First-principles data

* HfVSe3Te (Pm, monoclinic), magnetic moments reversed on every other (001) plane: HSEsol magnetic moment 0.02 μB per atom
* cubic Laves phase HoAl2, +3.6% strain applied along the [001] axis: PBEsol (remark: not the ground state; doubtful: the cells may differ in a second way, such as a distortion that only some of them made, so their differences needn't come from the stated change) magnetic moment 1.23 μB per atom; vs measured: unstrained HoAl2 (Fd-3m): saturation moment per atom = 3.05 μB
* Fe5Ir (P4/mmm, tetragonal): SCAN magnetic moment 2.32 μB per atom
* MnSn2 (I4/mmm, tetragonal): LDA (remark: not the ground state) magnetic moment 1.05 μB per atom
* Fe3Pt (Immm, orthorhombic): PBEsol magnetic moment 2.13 μB per atom; vs measured: Fe3Pt (Cu3Au type, Pm-3m): saturation moment per atom = 2.24 μB (0 K, ordered state)
* SrAuNi4 (P-6m2, hexagonal): r²SCAN magnetic moment 0.33 μB per atom
* CrMn2Ni (Fm-3m, cubic): revTPSS (remark: doubtful) magnetic moment 1.13 μB per atom
* Pb2CoO2Cl2 (I4/mmm): v2-sregTM magnetic moment 0.37 μB per atom